First-principles data

## AgCa6Ga5 (space group Cmmm, #65), (100) surface, 7.7 Å thin film
LDA results
remark: doubtful: the cells may differ in a second way, such as a distortion that only some of them made, so their differences needn't come from the stated change
vacuum work function: 3.53 eV

## Zr2PtSi2Ge (space group Pmn21), (100) surface, 6.0 Å film
r2SCAN+SOC results
vacuum work function: 4.19 eV

## ordered Sc0.5In0.5N (space group Pmma, #51), (010) surface, 8.1 Å thin film
vdW-DF-cx results
vacuum work function: 3.57 eV

## Au5Cu4 (space group I4/mmm, #139), (001) surface, 5.5 Å thin film
HSE06 results
remark: doubtful: the k-mesh, or the interpolation on it, may be too coarse
vacuum work function: 4.45 eV

## Co3FeGa2 (space group P4/mmm, #123), (110) surface, 8.0 Å thin film
GGA-PBEsol results
vacuum work function: 4.95 eV

## As2Rh2Sr (space group P21/c, #14), (110) surface, 7.8 Å thin film
GGA-PBEsol results
vacuum work function: 4.22 eV

## Ag5Pt3 (space group P4/mmm, #123), (110) surface, 4.0 Å thin film
r²SCAN results
vacuum work function: 4.97 eV

## Mn5Nb6Ru (space group Immm, #71), (001) surface, 6.5 Å thin film
HISS results
remark: doubtful
vacuum work function: 4.25 eV

## SnTiNb2S8, sheet
HISS results
vacuum work function: 6.05 eV

## Al3Fe2Ru (space group P4/mmm, #123), (110) surface, 8.2 Å thin film
HSE06 results
remark: doubtful
vacuum work function: 4.64 eV

## Ba2La4O2Sb3 (space group I4/mmm, #139), (101) surface, 9.7 Å thin film
GGA-PBEsol results
vacuum work function: 2.34 eV

## AgPd5 (space group Cmmm, #65), (010) surface, 11.7 Å thin film
GGA-PBEsol results
vacuum work function: 5.21 eV

## Mg5Y, film with its surfaces parallel to the (101) planes, film thickness ca. 13 Å, Miller indices {301} referred to the underlying tetragonal lattice
HSE06 results
vacuum work function: 3.55 eV

## OSc2Zr (space group Cmmm, #65), (100) surface, 9.5 Å thin film
MVS results
vacuum work function: 3.65 eV

## Pd2Y3 (space group P4/mbm, #127), (100) surface, 11.5 Å thin film
HSE06 results
vacuum work function: 3.24 eV

## La3Y2Au3, (001) film, about 11 Å thick (on the ordered crystal's own axes), with Sc for the outermost Y
LDA results
vacuum work function: 3.11 eV

## Nb2Ru3Ti (space group P-3m1, #164), (11-20) surface, 6.6 Å thin film
AM05 results
vacuum work function: 4.13 eV

## Mn2CoSn (space group F-43m), (110) surface, 6.3 Å film
optPBE-vdW results
vacuum work function: 4.56 eV

## Ba2O6SrTa (space group C2/m, #12), (010) surface, 12.1 Å thin film
r²SCAN results
vacuum work function: 5.35 eV

## VMoC (space group P3m1), (11-20) surface, 4.4 Å film
r2SCAN+SOC results
vacuum work function: 3.91 eV

## CoPdPt2 (space group R-3m, #166), (11-20) surface, 4.1 Å thin film
WC results
vacuum work function: 4.71 eV

## TiMoAlC (space group P63mc), (11-20) surface, 6.0 Å film
GGA-PBEsol results
vacuum work function: 3.73 eV

## HfP2Sc (space group R-3m, #166), (11-20) surface, 12.9 Å thin film
HSE12s results
vacuum work function: 3.79 eV

## epsilon-Au3In, (001) surface, 10.3 Å thin film
r²SCAN results
vacuum work function: 4.88 eV